Task: estimate the HSE result for MgCdHg3S5 (#160) (-4.5% biaxial strain in (10-10), no Poisson relaxation).
Answer: computed band gap Eg 1.23 eV

Q: What does vdW-DF3-opt1 give for AlIn2GaO6 (#187)?
A: The mh* (harmonic average over directions) is 1.812 m₀.

Q: What does HSE give for Mg4TaNbN6 (#8) (at a pressure of 10 GPa)?
A: The computed band gap Eg is 2.75 eV.

Q: What does HISS give for Sn2Ge3Si3 (#38)?
A: The mh* (harmonic average over directions) is 0.134 m₀.

Q: What does GGA-PBEsol give for Sr2Ir3Ag (R-3m)?
A: The bulk modulus is 133 GPa.

Task: estimate the r²SCAN+D3(BJ)-ATM result for K2RbBiF6 (#146) (+3% (11-20) biaxial strain).
Answer: mean clamped-ion dielectric constant 2.084 and orientationally averaged refractive index in the long-wavelength limit 1.444

Task: estimate the HSE06+D3 result for AuPS2 (Pm).
Answer: atomic volume 23.0 Å³ per atom

Q: What does HSE give for Ca2Al2O5 (#46)?
A: The computed direct band gap is 5.338 eV.